Computed values

At the PBEsol ΔSCF on r2SCAN+rVV10 geometries level, a C atom (bonded to H, 2 C and Hf; one of 5 alike) of intact adsorbed HfCp(NMe2)3 on amorphous SiO2 with 4.1 F per nm² (coverage 0.69 per nm²) (remark: not checked against measurements; one small patch, and a learned potential made the glass; the surface is metastable, as it has a lower form) shows a C 1s core-level shift (CLS) referenced to the C atom with H, 2 C and Hf neighbors in an isolated HfCp(NMe2)3 molecule of 0.48 eV. According to PBEsol ΔSCF on r2SCAN+rVV10 geometries, a C atom (bonded to 3 H and C; one of 6 alike) of intact adsorbed Mo(NtBu)2(NMe2)2 on a-Al2O3 with OH coverage of 7.2 nm⁻² (θ = 0.45 nm⁻²) (remark: not checked against measurements; one small patch, and a learned potential made the glass; the surface is metastable, as it has a lower form; at best metastable, as a reacted form is lower; a bond of the surface opens) has a core-level C 1s binding-energy shift (relative to C bonded to 3 H and C in gaseous Mo(NtBu)2(NMe2)2) of 0.29 eV. According to r2SCAN ΔSCF on HSE06 geometries, a C atom (bonded to 1 O at 1.47 Å and 3 Si at 1.93 to 1.98 Å; 2.5 Å from the defect's centre; 0.6 Å into the 4H-SiC from the interface at the C face (000-1) of 4H-SiC) at interstitial H (charge +1; 2.3 Å into the 4H-SiC from the interface at the C face (000-1) of 4H-SiC) in a stack of nitrided SiO2/4H-SiC (polar faces) (remark: atoms' shifts narrowly missed their lab check; one small model of the interface; not converged with the cell's size) has a change in the same atom's C 1s binding energy on introducing the defect of 0.62 eV. At the PBEsol ΔSCF on r2SCAN+rVV10 geometries level, a C atom (in C5H7O2; bonded to 3 H and C; C-C 1.49 Å) of reacted acetylacetone (enol) (split into C5H7O2 (on Hf) and H (on O)) on (-111) face of monoclinic-phase HfO2 hydroxylated to 2.3 terminal and 2.3 bridging OH nm⁻² with 2.3 coadsorbed H2O nm⁻² (θ = 0.76 nm⁻²) (remark: not checked against measurements; other products may be lower) shows a carbon 1s core-electron binding energy shift (ΔCEBE) relative to the C site bonded to 3 H and one C in gaseous H(acac), 1.50 Å from its non-hydrogen neighbor of -1.37 eV. According to PBEsol ΔSCF on r2SCAN+rVV10 geometries, a C atom (in C4H12InN2; bonded to 3 H and N; C-N 1.44 Å; one of 2 alike) of the adsorbed product of the step O-H* + In(NMe2)3 → O-In(NMe2)2* + HNMe2 on hydroxylated (0001) surface of wurtzite ZnO with 5.6 bridging OH groups per nm² (θ = 0.92 nm⁻²) (remark: not checked against measurements; the slab has an unscreened polarization field; the product may have lower forms) has a core-level C 1s binding-energy shift (relative to C bonded to 3 H and N in gaseous In(NMe2)3) of -2.40 eV. At the RPBE ΔSCF on r2SCAN+rVV10 geometries level, a C atom (in C6H18HfN3; bonded to 3 H and N; C-N 1.45 Å) of reacted HfCp(NMe2)3 (split into C6H18HfN3 (on Si and Ti) and C5H5 (on Ti)) on clean C54-TiSi2(001) (θ = 0.64 nm⁻²) (remark: not checked against measurements; the thin slab distorts; the surface is metastable, as it has a lower form; other products may be lower; the hole is probably overscreened in this small cell; a charge-transfer final state, so the main line may lie higher) shows a chemical shift ΔE_b of the C 1s core level, vacuum-referenced by adding the adsorbate-free surface's work function, relative to C bound to 3 H and N in an isolated HfCp(NMe2)3 molecule of -0.72 eV. According to r2SCAN ΔSCF on r2SCAN+rVV10 geometries, a C atom (bonded to H, N and C) of intact adsorbed pyrrole on hydroxylated m-ZrO2(-111) slab with 4.5 bridge-bonded OH per nm² of surface (θ = 0.75 nm⁻²) (remark: not checked against measurements) has a core-level C 1s binding-energy shift (relative to C bonded to H, N and C in gaseous pyrrole) of -0.76 eV, an initial-state part of the C 1s shift (relative to C bonded to H, N and C in gaseous pyrrole) of 0.50 eV and a final-state (screening) part of the C 1s shift (relative to C bonded to H, N and C in gaseous pyrrole) of -1.26 eV. According to PBEsol ΔSCF on r2SCAN+rVV10 geometries, a C atom (bonded to H and 2 C, and to Ru of the surface) of intact adsorbed (2,4-dimethylpentadienyl)(ethylcyclopentadienyl)ruthenium on clean (110) surface of RuAl (θ = 1.00 nm⁻²) (remark: not checked against measurements; partly dissociated, with a bond stretched by over 18%) has a core-level C 1s binding-energy shift (relative to C bonded to H, 2 C and Ru in gaseous Ru(EtCp)(dmpd), 1.43, 1.43 and 2.18 Å from its heavy neighbours, after adding the adsorbate-free surface's work function) of -1.03 eV. At the r2SCAN ΔSCF on r2SCAN+rVV10 geometries level, a C atom (bonded to H and 2 C, and to Ga of the surface) of intact adsorbed Pt(MeCp)Me3 on clean (10-10) surface of GaN (θ = 1.01 nm⁻²) (remark: not checked against measurements; partly dissociated, with a bond stretched by over 18%; at best metastable, as a reacted form is lower) shows a core-level C 1s binding-energy shift (relative to C bonded to H, 2 C and Pt in gaseous Pt(MeCp)Me3, 1.41, 1.43 and 2.33 Å from its heavy neighbours) of -1.24 eV, an initial-state part of the C 1s shift (relative to C bonded to H, 2 C and Pt in gaseous Pt(MeCp)Me3, 1.41, 1.43 and 2.33 Å from its heavy neighbours) of -0.04 eV and a final-state (screening) part of the C 1s shift (relative to C bonded to H, 2 C and Pt in gaseous Pt(MeCp)Me3, 1.41, 1.43 and 2.33 Å from its heavy neighbours) of -1.20 eV. According to r2SCAN ΔSCF on r2SCAN+rVV10 geometries, a C atom (bonded to 3 H and N; one of 2 alike) of intact adsorbed SiMe3(NMe2) on clean (111) surface of Cu2O (θ = 0.81 nm⁻²) (remark: not checked against measurements; another termination may be more stable; the surface is metastable, as it has a lower form) has a C 1s core-electron binding energy (CEBE) relative to that of C with 3 H and one N as bonded neighbours in the free Me3SiNMe2 molecule of -0.20 eV, a C 1s BE shift (initial-state only, vs. C bound to 3 H and N in TMSDMA gas) of 1.49 eV and a final-state component of the C 1s CLS vs C bonded to 3 H and N in Me3SiNMe2(g) of -1.69 eV. At the r2SCAN ΔSCF on r2SCAN+rVV10 geometries level, a C atom (bonded to O and 2 C, and to C of the surface; one of 2 alike) of intact adsorbed acetylacetone (enol) on clean diamond(100) in the symmetric-dimer (2×1) structure (θ = 0.99 nm⁻²) (remark: not checked against measurements; at best metastable, as a reacted form is lower) shows a C 1s core-level shift (CLS) vs. C bonded to O and 2 C in gas-phase Hacac (C–O 1.25 Å, C–C 1.43–1.50 Å) of -1.05 eV, an initial-state part of the C 1s shift (relative to C bonded to O and 2 C in gaseous Hacac, C-O 1.25 Å, C-C 1.43 to 1.50 Å) of 0.51 eV and a final-state (screening) part of the C 1s shift (relative to C bonded to O and 2 C in gaseous Hacac, C-O 1.25 Å, C-C 1.43 to 1.50 Å) of -1.56 eV. According to PBEsol ΔSCF on r2SCAN+rVV10 geometries, a C atom (in C8H13Pt; bonded to H and 2 C, and to 2 Ta of the surface) of reacted Pt(MeCp)Me3 (split into C8H13Pt (on Ta) and CH3 (on Ta)) on clean Ta(110) (θ = 0.81 nm⁻²) (remark: not checked against measurements; other products may be lower) has a core-level C 1s binding-energy shift (relative to C bonded to H, 2 C and Pt in gaseous Pt(MeCp)Me3, C-C 1.43 Å, C-Pt 2.33 Å, after adding the adsorbate-free surface's work function) of -1.03 eV. At the HSE06 ΔSCF on r2SCAN+rVV10 geometries level, a C atom (in C8H24N4Ta; bonded to 3 H and N; one of 8 alike) of the adsorbed product of the step O-H* + Ta(NMe2)5 → O-Ta(NMe2)4* + HNMe2 on hydroxylated anatase TiO2(001) surface (4.7 terminal OH/nm²) (θ = 0.78 nm⁻²) (remark: not checked against measurements; the real surface's full reconstruction is left out; the product may have lower forms) shows a C 1s CLS relative to the C bound to 3 H and N in gas-phase PDMAT of 0.59 eV. At the PBEsol ΔSCF on r2SCAN+rVV10 geometries level, a C atom (in CH3; bonded to 3 H, and to Al of the surface) of the adsorbed product of the step AlMe2(OiPr) → AlMe(OiPr)* + Me* on clean Al(111) (θ = 0.91 nm⁻²) (remark: not checked against measurements; the product may have lower forms) shows a ΔBE (C 1s, adsorbate-free surface WF added) vs. C bonded to 3 H and Al in the gas-phase DMAI monomer, AlMe2(OiPr) of -2.29 eV. At the HSE06 ΔSCF on r2SCAN+rVV10 geometries level, a C atom (in CH3; bonded to 3 H, and to Mg of the surface) of the adsorbed product of the step AlMe3 → AlMe2* + Me* on clean (100) surface of MgO (θ = 0.71 nm⁻²) (remark: not checked against measurements; the product may have lower forms) shows a chemical shift of the carbon 1s binding energy relative to carbon bound to 3 H and Al in vapour-phase trimethylaluminium of -3.64 eV. At the PBEsol ΔSCF on r2SCAN+rVV10 geometries level, a C atom (in C4H14N2OZr; bonded to 3 H and N; one of 4 alike) of the adsorbed product of the step O-Zr(NMe2)3* + H2O → O-Zr(NMe2)2(OH)* + HNMe2 (earlier: Zr(NMe2)4 binds at O-H and loses NMe2 as HNMe2) on a-Ta2O5 with OH coverage of 4.7 nm⁻² (θ = 0.79 nm⁻²) (remark: not checked against measurements; one small patch, and a learned potential made the glass; the surface is metastable, as it has a lower form; one NMe2 had taken a further hydrogen beforehand, which the equation doesn't show; the product may have lower forms) shows a ΔE_B(C 1s) referenced to the mean of 8 C atoms bonded to 3 H and N in gas-phase TDMAZ of -0.35 eV.